DFT results

the bands' velocities (r2SCAN, with PBEsol's spin-orbit correction) run on YPtGa3 (I4mm) finished: plasma frequency (r2SCAN, with any SOC correction) = 5.08 eV
the bands' velocities (r2SCAN, with PBEsol's spin-orbit correction) run on PdGeTe4 (P2/m) finished: plasma frequency (r2SCAN, with any SOC correction) = 5.05 eV
the bands' velocities (r2SCAN, with PBEsol's spin-orbit correction) run on InAuCa (#62) finished: plasma frequency (r2SCAN, with any SOC correction) = 3.51 eV
the bands' velocities (r2SCAN, with PBEsol's spin-orbit correction) run on Sc6Sb5Se (#12) finished: plasma frequency (r2SCAN, with any SOC correction) = 3.06 eV
the bands' velocities (r2SCAN, with PBEsol's spin-orbit correction) run on HfVIr (Imma) finished: plasma frequency (r2SCAN, with any SOC correction) = 3.85 eV
the bands' velocities (r2SCAN, with PBEsol's spin-orbit correction) run on Ta7RaO9 (#123) finished: plasma frequency (r2SCAN, with any SOC correction) = 2.78 eV
the bands' velocities (r2SCAN, with PBEsol's spin-orbit correction) run on BiIn4Te3 (I4/mmm) finished: plasma frequency (r2SCAN, with any SOC correction) = 5.62 eV
the bands' velocities (r2SCAN, with PBEsol's spin-orbit correction) run on Ta3NbC (C2/m) finished: plasma frequency (r2SCAN, with any SOC correction) = 4.90 eV
the bands' velocities (r2SCAN, with PBEsol's spin-orbit correction) run on NiW2B2 (#71) finished: plasma frequency (r2SCAN, with any SOC correction) = 2.38 eV
the bands' velocities (r2SCAN, with PBEsol's spin-orbit correction) run on La2HfPd9 (P4/mmm) finished: plasma frequency (r2SCAN, with any SOC correction) = 3.80 eV
the bands' velocities (r2SCAN, with PBEsol's spin-orbit correction) run on Zr3HfN4 (#187), spin-orbit: if heavy finished: plasma frequency (r2SCAN, with any SOC correction) = 2.80 eV
the bands' velocities (r2SCAN, with PBEsol's spin-orbit correction) run on Ta2MoSeS5 (Cm) finished: plasma frequency (r2SCAN, with any SOC correction) = 2.61 eV
the bands' velocities (r2SCAN, with PBEsol's spin-orbit correction) run on TlBe2Zr2 (#65) finished: plasma frequency (r2SCAN, with any SOC correction) = 3.29 eV
the bands' velocities (r2SCAN, with PBEsol's spin-orbit correction) run on MoTaC (#12) finished: plasma frequency (r2SCAN, with any SOC correction) = 4.45 eV
the bands' velocities (r2SCAN, with PBEsol's spin-orbit correction) run on AlHf3N2 (P63/mmc), spin-orbit: if heavy finished: plasma frequency (r2SCAN, with any SOC correction) = 2.76 eV
the bands' velocities (r2SCAN, with PBEsol's spin-orbit correction) run on Ga4Au3Sr (#123) finished: plasma frequency (r2SCAN, with any SOC correction) = 5.65 eV
the bands' velocities (r2SCAN, with PBEsol's spin-orbit correction) run on Ga3Ta5 (#140) finished: plasma frequency (r2SCAN, with any SOC correction) = 3.40 eV
the bands' velocities (r2SCAN, with PBEsol's spin-orbit correction) run on Zr2HfYN4 (#160) finished: plasma frequency (r2SCAN, with any SOC correction) = 6.66 eV
the bands' velocities (r2SCAN, with PBEsol's spin-orbit correction) run on SnLa3O (#221) finished: plasma frequency (r2SCAN, with any SOC correction) = 4.67 eV
the bands' velocities (r2SCAN, with PBEsol's spin-orbit correction) run on BeCu4Lu (#160) finished: plasma frequency (r2SCAN, with any SOC correction) = 5.07 eV
the bands' velocities (r2SCAN, with PBEsol's spin-orbit correction) run on In4BiSe3 (#139) finished: plasma frequency (r2SCAN, with any SOC correction) = 5.01 eV
the bands' velocities (r2SCAN, with PBEsol's spin-orbit correction) run on Nb2HfC3 (#164) finished: plasma frequency (r2SCAN, with any SOC correction) = 5.29 eV
the bands' velocities (r2SCAN, with PBEsol's spin-orbit correction) run on GaTa3Si (#65) finished: plasma frequency (r2SCAN, with any SOC correction) = 2.56 eV
the bands' velocities (r2SCAN, with PBEsol's spin-orbit correction) run on Hf4N5 (I4/m) finished: plasma frequency (r2SCAN, with any SOC correction) = 3.71 eV